According to r²SCAN on HSE06 geometries, a nearest-neighbor As(Si)–B(C) pair in 4H-SiC (4H polytype, charge +1, spin 1/2, on the quasi-cubic site of C and the quasi-cubic site of Si, about C1 symmetry) (remark: probably depends on the cell's size) has a net spin on all the As atoms of 0.00 electrons, a net spin on all the B atoms of 0.25 electrons, a net spin on all the C atoms of 0.63 electrons and a net spin on all the Si atoms of 0.13 electrons.